## a-InGaZnO₄ (cooling rate 270 K/ps), Ga atom (neighbours O at 1.85, 1.89, 1.95 and 2.03 Å; H at 1.74 Å; nearest metal Ga at 2.88 Å; 1.74 Å from the defect) at an O vacancy holding two H (charge 0; as two H on metals; the missing O was bonded to 2 In and 2 Ga; nearest metals Ga at 1.8 Å, In at 2.1 Å, Ga at 2.4 Å, In at 2.5 Å and In at 3.6 Å)
LAK ΔSCF on r2SCAN geometries results
remark: not checked against measurements; a learned potential made the glass
ΔBE(Ga 2p) relative to the Ga mean in the defect-free film: 0.19 eV